TaRu₇ (space group P6̄m2) by SevenNet-0 (machine-learned potential) -> mean atomic volume 14.5 A^3/atom